Calculated properties

According to r²SCAN, O vacancy with added N near the amorphous Al2O3/amorphous In3GaZn2O8 interface (distance from interface 2 into the amorphous Al2O3: 0.4 Å) (remark: one site in one model; a nearby site is lower; a lower state of another sort isn't counted; includes a wider rearrangement of the stack; a lower structure may be missing; not checked against measurements) has a reaction energy of passivation with N2 as the atomic reservoir, EF at midgap of amorphous In3GaZn2O8 (negative if exothermic) of 1.95 eV and a passivation reaction energy with NH3 as source and 3/2 H2 as by-product, EF at mid-gap of amorphous In3GaZn2O8 (negative if exothermic) of 2.94 eV. At the HSE level, missing O atom with N added, near the boundary of amorphous SiO2 on amorphous InGaZnO4 (model 2) (distance from interface 1 into the amorphous InGaZnO4: 1.2 Å) (remark: one site in one model; the defect moves or rebonds away from this site; a nearby site is lower; a lower structure may be missing; not checked against measurements) shows a reaction energy of passivation with N2 as the atomic reservoir, EF at midgap of amorphous InGaZnO4 (negative if exothermic) of 3.04 eV and a passivation reaction energy with NH3 as source and 3/2 H2 as by-product, EF at mid-gap of amorphous InGaZnO4 (negative if exothermic) of 4.16 eV.